Calculated properties

Crystal, Space group, System, Theory, Remark, Result, measured
2H-NbSe2, -, "Te substitutional on Nb (TeNb), sublattice concentration 1/8", rev-vdW-DF2, doubtful: it includes the strain energy of another functional's geometry, substitution energy 3.99 eV, -
Mg2PbSe2Te, Cmc21, -, SevenNet-0 (machine-learned potential), -, formation energy -0.91 eV/atom, -
L12 Fe3Pt, Pm-3m, "Ni substituting for Fe, 1 in 24", HSE06 hybrid DFT, "doubtful: the cells may differ in a second way, such as a distortion that only some of them made, so their differences needn't come from the stated change", density of states within about 0.4 eV of the Fermi level 0.352 states/eV per atom; spin polarisation near the Fermi level -49.79 %; largest spin moment on one atom 3.463 μB, -
CuSbSnS4, Imma, "P substituting for Sb, 1 in 4", HSE06 hybrid DFT, -, density of states within about 0.4 eV of the Fermi level 0.108 states/eV per atom, -
SrPdZn, Pnma, -, PET-OMat-S (machine-learned potential), -, volume 22.9 Å³/atom, -
SiSe2, P-4m2, "2D sheet, 3-layer", rVV10, -, computed band gap 0.71 eV, bulk SiSe2 (phase not stated): band gap = 2.4 eV
PbMnBr4, P2/m, "2D sheet, 2-layer", HISS, -, computed band gap 4.12 eV, -
B11 TiAu, P4/nmm, "Bi substituting for Au, 1 in 16", r2SCAN meta-GGA, -, lattice constant a 3.348 Å; lattice constant c 6.109 Å; mean distance from the doped site to its 14 nearest neighbours 3.071 Å; change in volume per atom 1.713 %, -
Cd2ZnSSe2, P3m1, "neutral Cd vacancy (VCd) (site 2 of 4), 36-site supercell, all Δμ = 0 relative to the elemental phases", PET-OMat-S (machine-learned potential), -, formation energy 3.50 eV, -
SnGeSi4, I-4m2, "(100) slab, H-terminated 4.0 Å slab", optPBE-vdW, -, ionization energy 4.93 eV, -
ScMnRh6, Pmmm, "neutral Sc antisite on the Mn site (ScMn), calculated in a cell of 32 atoms", r2SCAN+rVV10, -, density of states within about 0.4 eV of the Fermi level 0.931 states/eV per atom; spin polarisation near the Fermi level 4.96 %; net spin moment of the cell 3.584 μB; largest spin moment on one atom 3.845 μB, -
Au3Al2, R-3m, "neutral Au vacancy (VAu) (12-fold site), calculated in a cell of 35 atoms", r2SCAN+SOC, -, density of states within about 0.4 eV of the Fermi level 0.306 states/eV per atom, -
Mg2Cd2PdPtCu6, R3m, -, DFT (PBEsol), -, density of states within about 0.4 eV of the Fermi level 0.309 states/eV per atom; energy of mixing from Mg4PdPtCu6 and Cd4PdPtCu6 in the R-3m structure -18.95 meV/atom, -
Si3CSn2, Cm, "(010) surface, 5.8 Å film", DFT (PBEsol), -, work function 4.80 eV, -
Rh2ZnSn4, R-3m, -, r2SCAN+D3(BJ)-ATM, -, formation energy -0.34 eV/atom, -
Ag2MnF6, C2/m, "Pb substituting for Ag, 1 in 6", DFT (PBEsol), -, lattice constant a 5.429 Å; lattice constant b 9.372 Å; lattice constant c 4.898 Å; mean distance from the doped site to its 6 nearest neighbours 2.437 Å; change in volume per atom 2.721 %, -